Calculated properties

| crystal | symmetry | case | theory | remark | result |
|---|---|---|---|---|---|
| Pt$_{2}$GaSi | #11 | - | r2SCAN-L | - | DOS within ~0.2 eV of E$_{F}$ 0.227 states/eV per atom |
| AgCu | #123 | under uniaxial strain of -2% in the [100] direction | AM05 | doubtful: the k-mesh, or the interpolation on it, may be too coarse | DOS within ~0.2 eV of E$_{F}$ 0.290 states/eV per atom |
| Mn4Co5 | I4/mmm | +2.4% uniaxial strain along [100] | HSE06 | - | DOS within ~0.2 eV of E$_{F}$ 0.227 states/eV per atom; degree of spin polarisation around E$_{F}$ -8.11 %; maximum local spin moment 3.795 Bohr magnetons |
| Ir5Ag | P4/mmm | - | GAM | - | DOS within ~0.2 eV of E$_{F}$ 1.013 states/eV per atom |
| FeCo$_{7}$ | #225 | - | r2SCAN | - | DOS within ~0.2 eV of E$_{F}$ 0.607 states/eV per atom; degree of spin polarisation around E$_{F}$ -61.06 %; maximum local spin moment 2.873 Bohr magnetons |
| ZrTe | #216 | - | LDA | - | DOS within ~0.2 eV of E$_{F}$ 1.901 states/eV per atom; mean magnitude of the group velocity on the Fermi surface 2.137 10⁵ m/s |
| Mo8Ru | I4/mmm | - | PBEsol | - | DOS within ~0.2 eV of E$_{F}$ 0.895 states/eV per atom; G$_{H}$ 113.3 GPa; polycrystalline Young's modulus (Hill) 299.9 GPa; second-order elastic constant C$_{11}$ 464.9 GPa; second-order elastic constant C$_{12}$ 190.5 GPa; second-order elastic constant C$_{13}$ 192.5 GPa |
| CrFe$_{5}$Ga$_{2}$ | #139 | - | r2SCAN | doubtful: it relaxed to a cell whose proportions differ from the given one's by over 8% | DOS within ~0.2 eV of E$_{F}$ 0.526 states/eV per atom; degree of spin polarisation around E$_{F}$ 7.95 %; G$_{H}$ 58.66 GPa; polycrystalline Young's modulus (Hill) 155.1 GPa; second-order elastic constant C$_{11}$ 296.3 GPa; second-order elastic constant C$_{12}$ 32.78 GPa |